Calculated properties

Ge5STe4 (Cm) was studied in LDA (remark: doubtful), where its hole mass (harmonic mean over directions) equals 0.066 m_e.
Within PBE, the (110) surface of Ta2NbRu3 (P4/mmm) (4.3 Å film) is found to have a density of states within about 0.2 eV of the Fermi level of 1.177 states/eV per atom.
Within r2SCAN, a neutral Br-on-Cl antisite (site 5 of 6) in Ru2Cl3Br3 (Pm) (32-atom cell, from the pure elements) (remark: doubtful: it includes the strain energy of another functional's geometry) is found to have a formation energy of 0.29 eV.
A neutral Ge interstitial (Ge_i) in GeSi11 (P3m1) (36-atom cell, Si-rich growth conditions) was studied in PBE, where its formation energy equals 2.82 eV.
Within LDA, a neutral Pb vacancy (next to 4 S and 2 Te) in Pb5S4Te (I4/m) (30-atom cell, from the pure elements) is found to have a formation energy of 1.65 eV.
A two-dimensional crystal of Sn2GeSe6 (C2/m) (2-layer) was studied in PBE+D3(BJ), where its electron affinity equals 5.50 eV.
Measurements on ScAlO3 (perovskite, Pnma) find a longitudinal speed of sound of 10.08 km/s (isotropic aggregate) and a transverse speed of sound of 5.72 km/s (isotropic aggregate). Within PBEsol, ScAlO3 (R3c) is found to have a longitudinal speed of sound in a polycrystal of 8.947 km/s, a transverse speed of sound in a polycrystal of 5.025 km/s and an elastic Debye temperature of 779.6 K.
PdPb2Sn2 (P2/c) was studied in PBE, where its lattice constant a equals 6.772 Å, its lattice constant b equals 6.659 Å, its lattice constant c equals 6.692 Å, its density equals 9.384 g/cm³, its mean distance to the nearest neighbour equals 2.863 Å and its β of the conventional cell equals 117.2 °.
CsSrBr2Cl (Pm) was studied in rev-vdW-DF2, where its shear modulus (Hill average) equals 9.23 GPa, its Young's modulus (Hill average) equals 23.97 GPa, its highest zone-centre vibration of the computed cell equals 245.9 cm⁻¹, its Poisson's ratio (Hill average) equals 0.298, its longitudinal speed of sound in a polycrystal equals 3.059 km/s and its transverse speed of sound in a polycrystal equals 1.641 km/s.
A (001) slab of PdNiGe (P4/nmm) (6.3 Å slab) was studied in PBE, where its surface energy equals 1.03 J/m2.
Within PBE, a neutral Ni antisite on the Al site (Ni_Al) in NiAl (R-3m) (32-atom cell, Ni-rich growth conditions) is found to have a formation energy of -0.46 eV.
Cl substituting for O in layered LiCoO2 (R-3m) (1 in 14) was studied in PBE, where its lattice constant a equals 2.894 Å, its lattice constant c equals 14.30 Å, its mean distance from the doped site to its 6 nearest neighbours equals 2.259 Å and its change in volume per atom equals 5.396 %.
Within PBEsol, a (100) slab of NiPt (C2/m) (13.1 Å slab) is found to have a work function of 5.37 eV.
VPd3Ni2SiGe2 (Pm) was studied in PBEsol, where its density equals 9.010 g/cm³, its mean distance to the nearest neighbour equals 2.392 Å, its lattice constant a equals 6.139 Å, its lattice constant b equals 3.577 Å, its lattice constant c equals 6.272 Å and its β of the conventional cell equals 117.8 °.
A (110) slab of RuNi2Si6 (Immm) (6.3 Å slab) was studied in PET-OMat-S (machine-learned potential), where its surface energy equals 1.17 J/m2.
Within SevenNet-l3i5 (machine-learned potential), Mn substituting for Cd in rock-salt CdS (Fm-3m) (1 in 16) is found to have a substitution energy of -0.01 eV.
Within MACE-MPA-0 (machine-learned potential), GaAlNP (R3m) is found to have a volume of 15.9 Å³/atom.
Within LDA, the (11-20) surface of InGaAsSb (R3m) (6.4 Å film) is found to have an ionization energy of 4.99 eV.
Within PBEsol, SrPbHfTiO6 (I-4) is found to have a lattice constant a of 5.620 Å and a lattice constant c of 8.072 Å.
Within r2SCAN, a neutral In vacancy in chalcopyrite AgInS2 (I-42d) (32-atom cell, from the pure elements) is found to have a formation energy of 4.77 eV.
Within LDA, a (010) slab of Li2GaAlO4 (C2/m) (7.2 Å slab) is found to have an electron affinity of 3.62 eV.
HfZrTi6Si8 (Cmmm) was studied in r2SCAN, where its density of states within about 0.4 eV of the Fermi level equals 0.508 states/eV per atom.
A two-dimensional crystal of Sc2SeTe2 (R-3m) (2-layer) was studied in PBE+D3(BJ), where its cleavage energy equals 0.50 J/m2.
Within HSE06@PBE, a (110) slab of BeTe (F-43m) (13.9 Å slab) is found to have an electron affinity of 3.40 eV.
Within PET-MAD-S 1.6 (machine-learned potential), Ag3AuIn4N4I4 (C2) is found to have a volume of 24.2 Å³/atom.
GaBNSb (P3m1) was studied in PET-MAD-S 1.6 (machine-learned potential), where its formation energy equals 0.04 eV/atom.
The (010) surface of Ca2PbO4 (Pbam) (14.9 Å film) was studied in PBE, where its ionization energy equals 5.13 eV.
Within r2SCAN, a (10-10) slab of ZrN (P63/mmc) (5.5 Å slab) (remark: doubtful: it includes the strain energy of another functional's geometry) is found to have a surface energy of 2.12 J/m2.
As measured, ZrO2 (Fm-3m) has a = 5.09 Å (cubic fluorite, extrapolated to 0 K) and a density of 5.89 g/cm³ (cubic, single crystal, synthetic gem cubic zirconia). Within PBE, cubic ZrO2 (Fm-3m) is found to have a lattice constant a of 5.118 Å, a density of 6.105 g/cm³, a mean distance to the nearest neighbour of 2.216 Å and a mean distance from Zr to its 8 nearest neighbours of 2.216 Å.
A Cr-for-vanadium substitution (Cr_V) (site 2 of 2) in V2TaTiC4 (P2/c) (25% Cr-doped) was studied in PBEsol, where its density of states within about 0.4 eV of the Fermi level equals 0.453 states/eV per atom, its net spin moment of the cell equals 0.000 μB and its largest spin moment on one atom equals 0.000 μB.
A two-dimensional crystal of InSbSTe2 (R3m) (2-layer) was studied in LDA, where its calculated band gap equals 0.00 eV.
Within r2SCAN, a (10-10) slab of fully lithiated graphite (LiC6) (3.7 Å slab) is found to have a work function of 6.43 eV.